DFT results

OH-terminated a-WO3 (4.1 OH/nm²) as a model for tungsten native oxide, reaction Ru(tmm)(CO)3 → Ru(tmm)(CO)2* + CO (Ru(tmm)(CO)3 = tricarbonyl(trimethylenemethane)ruthenium) at a full inhibitor layer of acetic acid (bound by AcOH + OH* → C2H3O2* + H2O; 3.4 per nm²), 1.46 nm² cell, gas at 10 Pa / transition-state theory on rev-vdW-DF2//r²SCAN+rVV10 (remark: not checked against measurements; from a constrained structure, not a true saddle; one patch of a glass that a learned potential made; with estimated vibrations) / Arrhenius activation energy of the reaction from the adsorbed state (250 °C) 1.53 eV / log10 of the rate constant of the reaction from the adsorbed state in s⁻¹ (250 °C) -1.7 / log10 of the reverse rate constant in s⁻¹ (250 °C) 9.3 / log10 of the reaction probability per collision (250 °C) -15.3